Mg5Zn4 in I4/mmm by DFT-r2SCAN => V/N 18.0 A^3/atom
Ru2Cu3Pt5Al4 in Amm2 by DFT-PBEsol => V/N 13.9 A^3/atom
gold copper zirconium telluride (Au2CuZrTe4) in Fmm2 by SevenNet-0 (machine-learned potential) => V/N 31.0 A^3/atom
Cu3Sr2S3O2 in Imm2 by DFT-PBEsol => V/N 17.0 A^3/atom
La2Fe2CoPtB4 in C222 by r2SCAN+rVV10 => V/N 14.0 A^3/atom
1T-vanadium(IV) sulfide in P-3m1 by r2SCAN+D3(BJ) => V/N 17.4 A^3/atom
tantalum niobium boride (Ta2NbB4) in P1 by DFT-r2SCAN => V/N 10.4 A^3/atom
indium tin telluride (In4SnTe5) in I4/mmm by MACE-MPA-0 (machine-learned potential) => V/N 31.6 A^3/atom